Simulation summary

compound & space group & case & theory & remark & result \\
\hline
diamond-cubic Ge & Fd-3m & Ru on Ge's site & HSE & an unsure finite-size correction; unreliable, as a larger cell changes the relaxation energy greatly; this method missed its lab check on levels & relaxation energy for hole capture in charge state -1 0.22 eV \\
amorphous In-Ga-Zn oxide (In:Ga:Zn = 4:1:1) & - & In atom (bonded to 5 O; 3.90 Å from the defect) at an O vacancy holding two H (charge +2; as one H on metal and a hydroxyl; the missing O was bonded to 3 In and 1 Zn; nearest metals In at 2.1 Å, In at 2.3 Å, Zn at 2.3 Å, In at 2.6 Å and Ga at 3.3 Å) & r²SCAN & not checked against measurements; a learned potential made the glass; without the cell's charged background, about 0.2 eV higher per unit of positive charge; with the core hole its sign may differ & In 1s binding energy shift in the initial-state approximation, relative to the In mean in the pristine film 0.15 eV; defect-induced initial-state shift in the In 1s binding energy of the same atom 0.08 eV \\